First-principles data

According to MACE-MPA-0 (machine-learned potential), Se substituting for Sb in In2PSb (space group R3m) (1 in 7) has an energy of substitution of -0.75 eV.

According to GGA-PBEsol, Cd substituting for Zn in NiZnAl4 (space group I422) (1 in 4) has an energy of substitution of 1.23 eV.

At the r2SCAN meta-GGA level, a W-on-Ta substitution in orthorhombic TaAl₃ (space group Cmmm) (1 out of 9) shows an energy of substitution of 0.64 eV.

At the WC level, a Ga-on-Zn substitution (site 2 of 2) in hexagonal MgZn₂O₃ (space group P6₃mc) (1 out of 12) (remark: doubtful: it includes the strain energy of another functional's geometry) shows an energy of substitution of 0.04 eV.

At the GGA-PBE level, a Zn-on-Ag substitution (next to 4 Br and 2 Cl) in cubic ordered AgBr₀.₇₅Cl₀.₂₅ (space group Pm3̄m) (1 out of 16) (remark: doubtful) shows an energy of substitution of 0.19 eV.

According to r2SCAN meta-GGA, a Hf-on-Mo substitution (site 1 of 2) in orthorhombic ordered Ta₀.₅Nb₀.₅MoP₂ (space group Amm2) (1 out of 6) has an energy of substitution of -1.39 eV.

At the GGA-PBEsol level, a S-on-N substitution (site 5 of 6) in trigonal Sc₃InGa₂N₆ (space group P3m1) (1 out of 24) shows an energy of substitution of 1.59 eV.

At the PBE+D3 level, a Ge-on-Ga substitution (site 1 of 2) in monoclinic InGa₂As₃ (space group P2₁) (1 out of 8) (remark: doubtful: it includes the strain energy of another functional's geometry) shows an energy of substitution of 1.02 eV.

According to r2SCAN+D3(BJ)-ATM, an Al-on-Si substitution (site 1 of 2) in 4H-SiC (1 out of 16) has an energy of substitution of 1.78 eV.

At the LAK level, a Cd-on-In substitution in trigonal Au₃AgIn (space group P3m1) (1 out of 6) (remark: doubtful: it includes the strain energy of another functional's geometry) shows an energy of substitution of 0.08 eV.

At the r2SCAN+D3(BJ) level, a Cl-on-S substitution (site 7 of 7) in trigonal ordered WS₁.₇₅Se₀.₂₅ (space group P3m1) (1 out of 21) shows an energy of substitution of 1.65 eV.

According to GGA-PBE, Sc substituting for Nb in NbTa3O8 (space group P4/mmm) (1 in 4) has an energy of substitution of -4.32 eV.

According to vdW-DF2, a Bi-on-Pb substitution in rhombohedral PbSnSSe (space group R3m) (1 out of 7) (remark: doubtful: it includes the strain energy of another functional's geometry) has an energy of substitution of 1.40 eV.

At the DFT-LDA level, a Ga-on-Sn substitution (next to 7 La and 2 Sn) in monoclinic La₃Sn₄ (space group P2₁/m) (1 out of 16) (remark: doubtful: it includes the strain energy of another functional's geometry) shows an energy of substitution of 0.53 eV.

According to r2SCAN meta-GGA, a Si-on-Ge substitution in A15 V₃Ge (1 out of 8) has an energy of substitution of -0.52 eV.

According to GGA-PBEsol, W substituting for Nb in TaNbC2 (space group Pmma) (1 in 8) has an energy of substitution of 1.12 eV.